HSE06 hybrid DFT predicts that a neutral missing Pt atom (V_Pt) (site 2 of 3) in Pt3B [P2221] (32-atom cell) has a DOS within ~0.4 eV of EF of 0.341 states/eV per atom. r2SCAN meta-GGA gives Ta-site Zn (Zn_Ta) in anti-CdI2-type Ta2C (1 in 18) a DOS within ~0.4 eV of EF of 0.284 states/eV per atom.